Simulation summary

adsorbed cyclo-CH(O)CHCH₂CH₂CHCH on the (211) surface of rhodium
functional: rev-vdW-DF2
remark: this method missed its lab check
formation energy relative to H₂O(g), CH₄(g) and H₂(g): 5.10 eV

amorphous In-Ga-Zn oxide (In:Ga:Zn = 2:1:3), O atom (bonded to 2 In and 1 Zn at 1.89 to 2.12 Å), defect-free, quenched sample 1
functional: r²SCAN
remark: such values missed their lab check; a learned potential made the glass
NQCC C_Q for ¹⁷O: 3.84 MHz
EFG asymmetry parameter η: 0.82

MoH adsorbed on the Mo (321) facet
functional: optB88-vdW//rev-vdW-DF2
remark: the same calculation in rev-vdW-DF2 missed its lab check
formation energy relative to Mo(s) and H₂(g): -0.16 eV

amorphous mixed oxide of indium, gallium and zinc in the atomic proportions 4:2:3, O atom (bonded to 1 In and 3 Zn; 2.95 Å from the defect) at interstitial H (charge +1; as a hydroxyl; nearest metals Zn at 2.3 Å, Zn at 2.6 Å, Zn at 2.7 Å, In at 2.8 Å and In at 2.8 Å)
functional: LAK on r²SCAN geometries
remark: such values missed their lab check; a learned potential made the glass
NQCC C_Q for ¹⁷O: -2.95 MHz

h-boron nitride, V_B-Hᵢ pair, at the measured lattice, charge 0, spin 1, about C2v symmetry, nucleus: B with 3 N at 1.44 to 1.45 Å, 3.7 Å from the atom with the most spin, mean of 2 alike
functional: r²SCAN on HSE06 geometries
remark: in a test radical the isotropic part was over 25% off the all-electron value
isotropic ¹¹B hyperfine coupling constant: 5.01 MHz
¹¹B anisotropic hyperfine constant b (A∥ = a + 2b): 0.86 MHz

threefold-coordinated Si atom bonded to two N and one O, close to the Si₄O₅N₂/Si(001) interface, 4.1 Å into the amorphous Si4O5N2 from interface 1, total charge 0, reaction: Si-H + H2O → Si-OH + H2
functional: r²SCAN
remark: one path at one site in one model; an end point may not be fully relaxed; not checked against measurements
ΔE = E_final − E_initial: -1.93 eV

Ga-Zn-O in the amorphous phase (Ga:Zn at. ratio 1:1), Zn atom (bonded to 4 O; 3.65 Å from the defect) (the higher in shift of 2 such) at an O vacancy holding two H (charge +2; as one H on metal and a hydroxyl; the missing O was bonded to 2 Ga and 2 Zn; nearest metals Ga at 1.8 Å, Zn at 2.6 Å, Zn at 2.9 Å, Ga at 3.0 Å and Zn at 3.1 Å)
functional: r²SCAN
remark: not checked against measurements; a learned potential made the glass; without the cell's charged background, about 0.2 eV higher per unit of positive charge; with the core hole its sign may differ
initial-state chemical shift of the Zn 1s binding energy from its mean in the defect-free film: 0.14 eV
initial-state zinc 1s core-electron binding energy minus that of the same atom without the defect: -0.08 eV

gas-phase dissociation Te(OH)(OMe)⁻ → Te(OH)⁻ + OCH3
functional: ωB97M-V//ωB97X-D3(BJ)
remark: not checked against measurements
dissociation energy at 0 K: 1.59 eV

rutile TiO2 with 2 Al for Ti and 1 O vacancy in 16 formula units, lowest arrangement found, (101) film clamped to the lattice of MoO2, space group P1, the ideal rutile cell's axes, single domain at 0 K and fixed strain
functional: r²SCAN+rVV10 with PBEsol's Born charges and ε∞
remark: this method missed its lab check; the rutile cell can't hold a distortion that may lower it; for one orientation of the dopants; the cell is polar, so this may be a frozen ferroelectric's response; undoped rutile TiO2 comes out much too soft
smallest principal static dielectric constant εs,min: 29.1
median eigenvalue of the static permittivity tensor εs: 107
largest principal zero-frequency dielectric constant: 237

wurtzite-structure GaN with 16.7% of its cation sites occupied by Sc, (0001) film, biaxial strain ε = -1%, one quasi-random cation arrangement in a Ga₄₀Sc₈N₄₈ cell
functional: LDA
remark: not checked against measurements
kt^2: 2.9 %

SF₆ adsorbate on a bare α-Al₂O₃(0001) slab, not dissociated, surface concentration 0.73E14 cm-2
functional: rev-vdW-DF2//r²SCAN+rVV10
remark: not checked against measurements
adsorption energy E_ads (negative = exothermic): -0.33 eV

H atom loss on electron ionization of gaseous CO(OH)₂ leaving a rearranged HOCO₂⁺ cation and 2 free electrons, parent molecule: carbonic acid
functional: r²SCAN-D4//ωB97X-D3(BJ)
remark: a structure keeps a stray imaginary mode
0 K thermochemical limit for the reaction: 15.99 eV